{"formula": "Cl at the Σ19 (331)[1-10] symmetric tilt grain boundary in fcc Cu", "case": "one solute atom per 1.11 nm²", "xc": "DFT-r2SCAN", "remark": "not checked against measurements", "E(solute at its as-cleaved free-surface site) − E(solute on a substitutional site in bulk Cu) [eV]": -3.80}
{"formula": "the reaction CH3C(C)CCH2* + O* → CH3C(C)CCH* + OH* on Ru(0001)", "xc": "optB88-vdW//rev-vdW-DF2", "remark": "not checked against measurements", "reaction energy with each species adsorbed separately [eV]": 0.48}
{"formula": "Si2Cl6 adsorbed on bare W(110)", "case": "coverage 0.88 per nm², intact", "xc": "r2SCAN+rVV10", "remark": "at best metastable, as a reacted form is lower in r2SCAN+rVV10", "closest bonding distance of adsorbate Cl to surface W [Å]": 2.78, "largest change in Si-Cl bond length on adsorption [Å]": 0.034, "maximum change in Si–Si bond length upon adsorption [Å]": 0.005}
{"formula": "AgCd", "sg": "Pm-3m", "xc": "RPBE", "remark": "not checked against measurements; the lattice has imaginary phonons at 295 K in one or more functionals", "ballistic-limit conductance per cross-sectional area, current crossing the (001) plane [×10¹⁵ S/m²]": 0.801, "ballistic-limit conductance per cross-sectional area, current crossing the (110) plane [×10¹⁵ S/m²]": 0.777, "ballistic-limit conductance per cross-sectional area, current crossing the (111) plane [×10¹⁵ S/m²]": 0.822, "orientation-averaged ballistic conductance per unit area [×10¹⁵ S/m²]": 0.796}
{"formula": "B-Ta₂O₅", "sg": "C2/c", "case": "titanium at an interstitial site (Tiᵢ)", "xc": "DFT-HSE06", "remark": "a lower state may be missing; less sure for a partly filled d or f shell; a charge may not be stable; the host's gap is unsure; this method missed its lab check", "triple donor level (3+/2+) above Ev [eV]": 3.98, "triple donor level (3+/2+) below Ec [eV]": 0.78, "double donor level (2+/+) above Ev [eV]": 4.22, "double donor level (2+/+) below Ec [eV]": 0.54, "donor level (+/0) above Ev [eV]": 4.41, "donor level (+/0) below Ec [eV]": 0.35}
{"formula": "reaction step RhCl(CO)₂* + Al(N(CH₃)₂)3* → Rh(CO)₂* + Al(N(CH₃)₂)3Cl* on RhAl(110) with both Al and Rh in the terminating layer", "xc": "rev-vdW-DF2", "TS Rh···Cl distance (bond cleavage) [Å]": 2.67, "Al-Cl separation at the saddle point for the nascent bond [Å]": 2.73, "magnitude of the imaginary vibrational wavenumber at the saddle point, slab kept rigid [cm^-1]": 100, "q_Bader(ads) at the TS [e]": -1.44, "ZPE correction to the forward barrier [eV]": 0.03}
{"formula": "Langmuir–Hinshelwood step NH₃* + O* → NH₂* + OH* on the (110) surface of Mo precovered with 10.7 O per nm²", "case": "1.12 nm² surface supercell", "xc": "RPBE//rev-vdW-DF2", "remark": "the layer has a lower arrangement that the search missed; the layer rearranges into a higher form than its reference, and a lower one may exist", "ETS − EIS, with the reactants adsorbed separately as the initial state [eV]": 1.48, "reverse Ea relative to isolated adsorbed products [eV]": 0.98, "change in apparent activation energy relative to the clean surface, both measured from the gas phase [eV]": 0.78}
{"formula": "low-density amorphous InGaZnO₄ (4.75 g/cm³)", "case": "O atom (bonded to 2 In and 1 Ga; 3.62 Å from the defect) at interstitial H (charge -1; as a hydroxyl; nearest metals Zn at 2.4 Å, In at 2.7 Å, In at 2.8 Å, Zn at 2.9 Å and In at 2.9 Å)", "xc": "LAK on r2SCAN geometries", "remark": "such values missed their lab check; a learned potential made the glass; metals trap two of the electrons, and in HSE06 such forms are almost never as stable as charge +1; includes a lasting rearrangement of the glass", "¹⁷O QCC (C_Q) [MHz]": 4.28}
{"formula": "gas-phase reaction BBr3 + H2O → BBr2(OH) + HBr", "xc": "PBE0-D3(BJ)", "remark": "not checked against measurements; the barrier from the reactants' complex may be much higher", "single-step enthalpy of the transition state relative to separated reactants at 298 K [kJ/mol]": 18.8, "entropy of the transition state relative to the separated reactants at 298 K and 1 bar, single step [J/(mol K)]": -138}
{"formula": "Br⁺ fragment ion production via e⁻ + SnH₂Br → SnH₂ + Br⁺ + 2e⁻ in the gas phase", "xc": "CCSD(T)//ωB97X-D3(BJ)", "remark": "not checked against measurements", "thermochemical threshold at 0 K [eV]": 13.92}
{"formula": "pristine Si(001)(2×1)", "case": "band of the wag of SiH2 bonded to two Ge (one mode per cell) at the reacting site after the step SiH2(g) → SiH2* (at the two atoms of one dimer (bare Ge and bare Ge)), 2.4 nm² supercell", "xc": "DFT-PBEsol", "remark": "not checked against measurements; the product may have lower forms", "IR intensity per cell from the dynamic dipole normal to the surface [km/mol]": 0.1}
{"formula": "amorphous InGaZnO_x (In/Ga/Zn molar ratio 2/1/1)", "case": "O atom (bonded to 4 In; 2.39 Å from the defect) at an O vacancy holding two H (charge 0; as two H on metals; the missing O was bonded to 1 In, 1 Ga and 1 Zn; nearest metals Zn at 1.5 Å, Ga at 2.0 Å, In at 2.2 Å, Ga at 2.8 Å and Zn at 3.7 Å)", "xc": "DFT-r2SCAN", "remark": "not checked against measurements; a learned potential made the glass; with the core hole its sign may differ", "initial-state contribution to the O 1s binding energy shift from the average over O atoms in the defect-free film [eV]": -0.48, "initial-state O 1s core-level binding energy shift relative to the same atom in the defect-free structure [eV]": -0.08}